gas-phase dissociative electron attachment e⁻ + TiCl(NMe2)2 → TiCl(NMe2) + NMe2⁻ by B2GP-PLYP-D3(BJ)//ωB97X-D3(BJ) (remark: not checked against measurements) -> thermochemical threshold energy at 0 K 3.16 eV
ionizing collision of an electron with a free SiH₂FCl molecule producing SiHFCl + H⁺ + 2e by CCSD(T)//ωB97X-D3(BJ) (remark: not checked against measurements) -> thermochemical threshold energy at 0 K 17.62 eV
gas-phase dissociative electron attachment e⁻ + Sn(hmds)2 → Sn(hmds) + hmds⁻, hmds: bis(trimethylsilyl)amido by B2GP-PLYP-D3(BJ)//ωB97X-D3(BJ) (remark: not checked against measurements) -> thermochemical threshold energy at 0 K 0.90 eV
gas-phase dipolar dissociation e⁻ + W(CO)₃(NH₃) → W(CO)₂(NH₃)⁻ + CO⁺ + e⁻ by r²SCAN-D4//ωB97X-D3(BJ) (remark: not checked against measurements) -> thermochemical threshold energy at 0 K 16.16 eV
gas-phase dissociative ionization e⁻ + EtCpH → C7H9 (SMILES C[CH]C1=CC=CC1) + H⁺ + 2 e⁻, parent molecule: 1-ethylcyclopentadiene by ωB97M-V//ωB97X-D3(BJ) -> thermochemical threshold energy at 0 K 16.79 eV
ionizing collision of an electron with a free BBrI₂ molecule producing BBrI + I⁺ + 2e by ωB97M-V//ωB97X-D3(BJ) (remark: not checked against measurements) -> thermochemical threshold energy at 0 K 13.68 eV
gas-phase dissociative ionization e⁻ + RhCp(CO)(N2) → RhCp(CO)⁺ + N2 + 2 e⁻ by B2GP-PLYP-D3(BJ)//ωB97X-D3(BJ) (remark: not checked against measurements) -> thermochemical threshold energy at 0 K 8.10 eV
gas-phase dissociative electron attachment e⁻ + ZnMePh → ZnPh + CH3⁻ by r²SCAN-D4//ωB97X-D3(BJ) (remark: not checked against measurements) -> thermochemical threshold energy at 0 K 3.06 eV
the gas-phase dissociative ionization e⁻ + InCl(OH2) → InCl + H2O⁺ + 2 e⁻ by PBE0-D3(BJ)//ωB97X-D3(BJ) (remark: not checked against measurements) -> thermochemical threshold energy at 0 K 12.77 eV
the gas-phase dissociative ionization e⁻ + SiHI → SiI + H⁺ + 2 e⁻ by ωB97M-V//ωB97X-D3(BJ) (remark: not checked against measurements) -> thermochemical threshold energy at 0 K 16.54 eV
the gas-phase dissociative ionization e⁻ + VOBr → VBr + O⁺ + 2 e⁻ by r²SCAN-D4//ωB97X-D3(BJ) (remark: not checked against measurements) -> thermochemical threshold energy at 0 K 20.15 eV
the gas-phase dissociative electron attachment e⁻ + TeHEt → TeH⁻ + C2H5 by B2GP-PLYP-D3(BJ)//ωB97X-D3(BJ) (remark: not checked against measurements) -> thermochemical threshold energy at 0 K 0.15 eV
gas-phase ion-pair formation e⁻ + SnHEt3 → SnEt3⁺ + H⁻ + e⁻ by PBE0-D3(BJ)//ωB97X-D3(BJ) (remark: not checked against measurements) -> thermochemical threshold energy at 0 K 8.58 eV
gas-phase dissociative ionization e⁻ + MnCp(NH2) → Mn(NH2) + Cp⁺ + 2 e⁻ by r²SCAN-D4//ωB97X-D3(BJ) (remark: not checked against measurements; a ground state's spin is unsure) -> thermochemical threshold energy at 0 K 11.42 eV
the gas-phase dissociative electron attachment e⁻ + InCpMe → InCp⁻ (rearranged) + CH3 by ωB97M-V//ωB97X-D3(BJ) (remark: not checked against measurements) -> thermochemical threshold energy at 0 K 0.46 eV
the gas-phase ion-pair formation e⁻ + HfCl4(OH2) → HfCl4⁻ + H2O⁺ + e⁻ by PBE0-D3(BJ)//ωB97X-D3(BJ) (remark: not checked against measurements) -> thermochemical threshold energy at 0 K 11.87 eV
gas-phase dissociative ionization e⁻ + Si(OMe)4 → Si(OMe)3 + OCH3⁺ (rearranged) + 2 e⁻ by B2GP-PLYP-D3(BJ)//ωB97X-D3(BJ) (remark: not checked against measurements) -> thermochemical threshold energy at 0 K 12.49 eV
the gas-phase ion-pair formation e⁻ + GaHBr2 → GaBr2⁺ + H⁻ + e⁻ by CCSD(T)//ωB97X-D3(BJ) (remark: not checked against measurements) -> thermochemical threshold energy at 0 K 10.30 eV
dissociative electron capture by gaseous SnF₄(NH₃) to give SnF₃(NH₃) + F⁻ by r²SCAN-D4//ωB97X-D3(BJ) (remark: not checked against measurements) -> thermochemical threshold energy at 0 K 1.45 eV
gas-phase dissociative electron attachment e⁻ + TMCTS → C4H15O4Si4 (SMILES C[Si]1O[SiH](C)O[SiH](C)O[SiH](C)O1) + H⁻, parent molecule: 2,4,6,8-tetramethylcyclotetrasiloxane by ωB97M-V//ωB97X-D3(BJ) (remark: not checked against measurements) -> thermochemical threshold energy at 0 K 3.33 eV
the gas-phase dissociative electron attachment e⁻ + SrCp → Sr + Cp⁻ by r²SCAN-D4//ωB97X-D3(BJ) (remark: not checked against measurements) -> thermochemical threshold energy at 0 K 1.52 eV
dissociative electron capture by gaseous HfOF to give HfF + O⁻ by B2GP-PLYP-D3(BJ)//ωB97X-D3(BJ) (remark: not checked against measurements) -> thermochemical threshold energy at 0 K 6.02 eV
gas-phase dissociative electron attachment e⁻ + Bi(NMe2) → Bi⁻ + NMe2 by CCSD(T)//ωB97X-D3(BJ) (remark: not checked against measurements; a ground state's spin is unsure) -> thermochemical threshold energy at 0 K 0.43 eV
gas-phase electron-impact dissociative ionization e + AlH₃(AsH₃) → AlH₃⁺ + AsH₃ + 2e by r²SCAN-D4//ωB97X-D3(BJ) (remark: not checked against measurements) -> thermochemical threshold energy at 0 K 10.67 eV
gas-phase EI fragmentation RuClBr + e⁻ → [RuCl]⁺ + Br + 2e⁻ by ωB97M-V//ωB97X-D3(BJ) (remark: not checked against measurements) -> thermochemical threshold energy at 0 K 11.48 eV
the gas-phase ion-pair formation e⁻ + InMe2(NH3) → InMe(NH3)⁺ + CH3⁻ + e⁻ by B2GP-PLYP-D3(BJ)//ωB97X-D3(BJ) (remark: not checked against measurements) -> thermochemical threshold energy at 0 K 7.76 eV
dissociative electron attachment to gas-phase TaH₂ yielding TaH⁻ + H by ωB97M-V//ωB97X-D3(BJ) (remark: not checked against measurements; a ground state's spin is unsure) -> thermochemical threshold energy at 0 K 2.02 eV
gas-phase dissociative ionization e⁻ + AlCl3(NHMe2) → AlCl3 + HNMe2⁺ + 2 e⁻ by ωB97M-V//ωB97X-D3(BJ) (remark: not checked against measurements) -> thermochemical threshold energy at 0 K 10.05 eV
dissociative electron attachment to gas-phase PtI₃ yielding PtI₂⁻ + I by ωB97M-V//ωB97X-D3(BJ) (remark: not checked against measurements; includes a large, rough spin-orbit shift) -> thermochemical threshold energy at 0 K -2.60 eV
gas-phase EI fragmentation GeF₂(OH) + e⁻ → [GeF(OH)]⁺ + F + 2e⁻ by B2GP-PLYP-D3(BJ)//ωB97X-D3(BJ) (remark: not checked against measurements) -> thermochemical threshold energy at 0 K 13.50 eV
gas-phase dissociative electron attachment e⁻ + WF6(NMe3) → WF6⁻ + NMe3 by r²SCAN-D4//ωB97X-D3(BJ) (remark: not checked against measurements) -> thermochemical threshold energy at 0 K -2.19 eV
gas-phase dissociative electron attachment e⁻ + SiMe(OEt) → Si(OEt) + CH3⁻ by r²SCAN-D4//ωB97X-D3(BJ) (remark: not checked against measurements) -> thermochemical threshold energy at 0 K 3.04 eV